Task: estimate the r²SCAN result for La4AgGeN [Cmcm].
Answer: states at the Fermi level per eV per atom of its element (La 5d) 0.18, states at the Fermi level per eV per atom of its element (La 4f) 0.014, states at the Fermi level per eV per atom of its element (Ag 4d) 0.016, states at the Fermi level per eV per atom of its element (Ge 4s) 0.001, states at the Fermi level per eV per atom of its element (Ge 4p) 0.015 and states at the Fermi level per eV per atom of its element (N 2p) 0.014

Q: What does r²SCAN give for LaFeSi [P4/nmm]?
A: The states at the Fermi level per eV per atom of its element (La 5d) is 0.91, the states at the Fermi level per eV per atom of its element (La 4f) is 0.080, the states at the Fermi level per eV per atom of its element (Fe 3d) is 0.91 and the states at the Fermi level per eV per atom of its element (Si 3p) is 0.12.

Q: What does r²SCAN give for Mg5TiRh6 [Cmmm]?
A: The states at the Fermi level per eV per atom of its element (Ti 3d) is 0.41 and the states at the Fermi level per eV per atom of its element (Rh 4d) is 0.44.

Task: estimate the r²SCAN result for Ru$_2$AlSi [Fm-3m].
Answer: states at the Fermi level per eV per atom of its element (Ru 4d) 0.66, states at the Fermi level per eV per atom of its element (Al 3p) 0.11 and states at the Fermi level per eV per atom of its element (Si 3p) 0.094

Q: What does r²SCAN give for ScMg5In6 [Immm]?
A: The states at the Fermi level per eV per atom of its element (Sc 3d) is 1.05, the states at the Fermi level per eV per atom of its element (In 5s) is 0.081 and the states at the Fermi level per eV per atom of its element (In 5p) is 0.39.

Q: What does r²SCAN give for Pd7InGa2 [I4/mmm]?
A: The states at the Fermi level per eV per atom of its element (Pd 4d) is 0.13, the states at the Fermi level per eV per atom of its element (In 5s) is 0.10, the states at the Fermi level per eV per atom of its element (In 5p) is 0.20, the states at the Fermi level per eV per atom of its element (Ga 4s) is 0.049 and the states at the Fermi level per eV per atom of its element (Ga 4p) is 0.27.

Q: What does r²SCAN give for V2Mo2Cr [Cmcm]?
A: The states at the Fermi level per eV per atom of its element (V 3d) is 0.57, the states at the Fermi level per eV per atom of its element (Mo 4d) is 0.28 and the states at the Fermi level per eV per atom of its element (Cr 3d) is 0.54.

Q: What does r2SCAN+rVV10 give for La$_3$YO [Pm-3m]?
A: The states at the Fermi level per eV per atom of its element (La 5d) is 0.73, the states at the Fermi level per eV per atom of its element (La 4f) is 0.078, the states at the Fermi level per eV per atom of its element (Y 4d) is 0.82 and the states at the Fermi level per eV per atom of its element (O 2p) is 0.023.

Task: estimate the r²SCAN result for Ti3Mo2Zn [Cmmm].
Answer: states at the Fermi level per eV per atom of its element (Ti 3d) 0.84, states at the Fermi level per eV per atom of its element (Mo 4d) 0.75 and states at the Fermi level per eV per atom of its element (Zn 3d) 0.021

Q: What does r²SCAN give for Ti2Se3 [Cc]?
A: The states at the Fermi level per eV per atom of its element (Ti 3d) is 0.87 and the states at the Fermi level per eV per atom of its element (Se 4p) is 0.071.

Task: estimate the r2SCAN+U result for CsNiTc$_2$O$_8$ [P-1].
Answer: states at the Fermi level per eV per atom of its element (Ni 3d) 0.32, states at the Fermi level per eV per atom of its element (Tc 4d) 1.06 and states at the Fermi level per eV per atom of its element (O 2p) 0.24

Q: What does r²SCAN give for LaPt$_4$Zn [Cmmm]?
A: The states at the Fermi level per eV per atom of its element (La 5d) is 0.32, the states at the Fermi level per eV per atom of its element (La 4f) is 0.052, the states at the Fermi level per eV per atom of its element (Pt 5d) is 0.33 and the states at the Fermi level per eV per atom of its element (Zn 3d) is 0.013.

Task: estimate the r²SCAN result for Ba$_{20}$RhRu$_{11}$O$_{48}$ [Pm].
Answer: states at the Fermi level per eV per atom of its element (Ba 5d) 0.018, states at the Fermi level per eV per atom of its element (Rh 4d) 0.041, states at the Fermi level per eV per atom of its element (Ru 4d) 0.54 and states at the Fermi level per eV per atom of its element (O 2p) 0.074

Task: estimate the r²SCAN result for CaRhGa [P4/nmm].
Answer: states at the Fermi level per eV per atom of its element (Ca 3d) 0.14, states at the Fermi level per eV per atom of its element (Rh 4d) 0.16, states at the Fermi level per eV per atom of its element (Ga 4s) 0.017 and states at the Fermi level per eV per atom of its element (Ga 4p) 0.36

Task: estimate the r²SCAN result for Y$_3$RuRh [P2$_1$/c].
Answer: states at the Fermi level per eV per atom of its element (Y 4d) 0.58, states at the Fermi level per eV per atom of its element (Ru 4d) 0.48 and states at the Fermi level per eV per atom of its element (Rh 4d) 0.29

Q: What does r²SCAN give for Y$_6$PtO$_{12}$ [R-3]?
A: The states at the Fermi level per eV per atom of its element (Y 4d) is 0.025, the states at the Fermi level per eV per atom of its element (Pt 5d) is 1.23 and the states at the Fermi level per eV per atom of its element (O 2p) is 0.21.

Q: What does r2SCAN+rVV10 give for Tl$_2$AgPbBr$_6$ [P2$_1$/c]?
A: The states at the Fermi level per eV per atom of its element (Tl 6s) is 0.033, the states at the Fermi level per eV per atom of its element (Tl 6p) is 0.008, the states at the Fermi level per eV per atom of its element (Ag 4d) is 0.33, the states at the Fermi level per eV per atom of its element (Pb 6s) is 0.30, the states at the Fermi level per eV per atom of its element (Pb 6p) is 0.031 and the states at the Fermi level per eV per atom of its element (Br 4p) is 0.27.

Q: What does r²SCAN give for HfNiPt [P4/nmm]?
A: The states at the Fermi level per eV per atom of its element (Hf 5d) is 0.43, the states at the Fermi level per eV per atom of its element (Ni 3d) is 0.25 and the states at the Fermi level per eV per atom of its element (Pt 5d) is 0.11.

Q: What does r²SCAN give for Mg$_2$Pd$_3$Pt$_4$ [C2/m]?
A: The states at the Fermi level per eV per atom of its element (Pd 4d) is 0.75 and the states at the Fermi level per eV per atom of its element (Pt 5d) is 0.77.

Task: estimate the r2SCAN+rVV10 result for ScGeTe$_4$ [Cmc2$_1$].
Answer: states at the Fermi level per eV per atom of its element (Sc 3d) 0.25, states at the Fermi level per eV per atom of its element (Ge 4s) 0.078, states at the Fermi level per eV per atom of its element (Ge 4p) 0.12, states at the Fermi level per eV per atom of its element (Te 5s) 0.004 and states at the Fermi level per eV per atom of its element (Te 5p) 0.31

Q: What does r2SCAN+rVV10 give for Mg6GaBi3 [Pbam]?
A: The states at the Fermi level per eV per atom of its element (Ga 4s) is 0.021, the states at the Fermi level per eV per atom of its element (Ga 4p) is 0.40, the states at the Fermi level per eV per atom of its element (Bi 6s) is 0.013 and the states at the Fermi level per eV per atom of its element (Bi 6p) is 0.14.

Q: What does r2SCAN+rVV10 give for Ba$_6$Pt$_2$P [C2/m]?
A: The states at the Fermi level per eV per atom of its element (Ba 5d) is 0.42, the states at the Fermi level per eV per atom of its element (Pt 5d) is 0.028 and the states at the Fermi level per eV per atom of its element (P 3p) is 0.16.

Q: What does r²SCAN give for Fe$_3$Co$_5$ [R-3m]?
A: The states at the Fermi level per eV per atom of its element (Fe 3d) is 0.54 and the states at the Fermi level per eV per atom of its element (Co 3d) is 0.70.

Q: What does r²SCAN give for Ti3NbMn [C2/m]?
A: The states at the Fermi level per eV per atom of its element (Ti 3d) is 0.90, the states at the Fermi level per eV per atom of its element (Nb 4d) is 0.61 and the states at the Fermi level per eV per atom of its element (Mn 3d) is 0.69.

Q: What does r²SCAN give for NiRhSi [Pnma]?
A: The states at the Fermi level per eV per atom of its element (Ni 3d) is 0.69, the states at the Fermi level per eV per atom of its element (Rh 4d) is 0.80 and the states at the Fermi level per eV per atom of its element (Si 3p) is 0.28.

Q: What does r²SCAN give for Sc$_8$P$_3$NSe$_4$ [R-3m]?
A: The states at the Fermi level per eV per atom of its element (Sc 3d) is 0.67, the states at the Fermi level per eV per atom of its element (P 3p) is 0.059, the states at the Fermi level per eV per atom of its element (N 2p) is 0.044 and the states at the Fermi level per eV per atom of its element (Se 4p) is 0.073.

Task: estimate the r²SCAN result for Ca$_5$ScMg$_6$ [Immm].
Answer: states at the Fermi level per eV per atom of its element (Ca 3d) 0.73 and states at the Fermi level per eV per atom of its element (Sc 3d) 1.85

Task: estimate the r2SCAN+rVV10 result for Y5Sb4Te [Immm].
Answer: states at the Fermi level per eV per atom of its element (Y 4d) 0.34, states at the Fermi level per eV per atom of its element (Sb 5s) 0.002, states at the Fermi level per eV per atom of its element (Sb 5p) 0.064, states at the Fermi level per eV per atom of its element (Te 5s) 0.002 and states at the Fermi level per eV per atom of its element (Te 5p) 0.041

Task: estimate the r²SCAN result for YMgNiZn [F-43m].
Answer: states at the Fermi level per eV per atom of its element (Y 4d) 0.84, states at the Fermi level per eV per atom of its element (Ni 3d) 0.59 and states at the Fermi level per eV per atom of its element (Zn 3d) 0.011

Task: estimate the r2SCAN+rVV10 result for K2Cu2UTe4 [C2/m, No. 12].
Answer: states at the Fermi level per eV per atom of its element (Cu 3d) 0.061, states at the Fermi level per eV per atom of its element (U 6d) 0.062, states at the Fermi level per eV per atom of its element (U 5f) 1.57, states at the Fermi level per eV per atom of its element (Te 5s) 0.003 and states at the Fermi level per eV per atom of its element (Te 5p) 0.14

Task: estimate the r²SCAN result for TaCrAlC [P6$_3$mc].
Answer: states at the Fermi level per eV per atom of its element (Ta 5d) 0.45, states at the Fermi level per eV per atom of its element (Cr 3d) 0.62, states at the Fermi level per eV per atom of its element (Al 3p) 0.12 and states at the Fermi level per eV per atom of its element (C 2p) 0.078

Q: What does r²SCAN give for ZnIn5Ga [C2/c]?
A: The states at the Fermi level per eV per atom of its element (Zn 3d) is 0.009, the states at the Fermi level per eV per atom of its element (In 5s) is 0.12, the states at the Fermi level per eV per atom of its element (In 5p) is 0.30, the states at the Fermi level per eV per atom of its element (Ga 4s) is 0.10 and the states at the Fermi level per eV per atom of its element (Ga 4p) is 0.38.